Calculated properties

Crystal; Space group; Functional; Width of the energy range where the principal components of Re ε differ in sign [eV]; Average interband dielectric loss factor ε″ over the 800–2500 nm band
La2YZnO; P4/mmm, tetragonal; r²SCAN; 0.00; 25
Ba2Ca2BiSbN; I4mm, tetragonal; r2SCAN+rVV10; 0.00; 6.2
Sc3Au4Zn2; C2/m, monoclinic; r²SCAN; 0.00; 38
MgRhPtSn; I-4m2, tetragonal; r²SCAN; 0.00; 18
PrAuAl; Pnma, orthorhombic; r²SCAN; 0.00; 35
BaIr2Al3; Cmcm, orthorhombic; r²SCAN; 0.00; 37
CaY2In; P4/mmm, tetragonal; r²SCAN; 0.00; 30
Sr3Mg2Au3In; Amm2, orthorhombic; r²SCAN; 0.00; 37
Ba3Au2In3; Cmcm, orthorhombic; r²SCAN; 0.00; 28
Mg4CuZn2; R-3m, rhombohedral; r²SCAN; 0.00; 36
NiRh4Pd; P4/mmm; r²SCAN; 0.00; 86
LaZn3In; Cmme, orthorhombic; r²SCAN; 0.00; 29
MgCu5Zn7; Imm2; r²SCAN; 0.00; 67
Pd3InP; P1, triclinic; r²SCAN; 0.00; 41
ZrAu6In; Pmm2, orthorhombic; r²SCAN; 0.00; 46
MgZr3; P4/mmm, tetragonal; r²SCAN; 0.00; 44
Ag2GaSnTe4; Fmm2; r2SCAN+rVV10; 0.57; 4.1
Ga4Sn; C2/m, monoclinic; r²SCAN; 0.00; 84
Mg3Hf5; Pmm2; r²SCAN; 0.00; 47
Cs3Ag2SrBr9; P-3m1, trigonal; r2SCAN+rVV10; 0.00; 6.6
Sc4Pd2AgGa; R-3m, rhombohedral; r²SCAN; 0.00; 22
Ag3AuZn4; I4/mmm, tetragonal; r²SCAN; 0.00; 7.9
La5ZnGa4; P4/mmm; r²SCAN; 0.00; 37
Ba2CaAu3Sn4; P-4m2, tetragonal; r²SCAN; 0.00; 27